Compound & Symmetry & Case & Functional & Remark & Result \\
\hline
Ta4N3 & I4/mmm & interstitial H, most stable site, H next to 6 Ta & DFT (r2SCAN) & - & Bader charge of H -0.67 e; Bader volume of H 4.4 Å³ \\
one H atom captured in an O vacancy in a-InSiZnO_x (In:Si:Zn = 3:1:2) & - & charge 0, with H bonded to Si at 1.49 Å, In at 2.02 Å, and 2.42 Å from the nearest O & DFT (r2SCAN) & a learned potential made the glass & Bader charge of H -0.71 e \\